Formula	Symmetry	Method	Electronic permittivity by r2SCAN
tetragonal ordered Mg₀.₈Hg₀.₂Se	I-4m2	r2SCAN	5.08
monoclinic YSiSe₃	P2₁/c	r2SCAN	7.49
monoclinic MoAs₂O₇	P2₁/c	r2SCAN	3.53
AgPtO2	P2/m	r2SCAN	9.12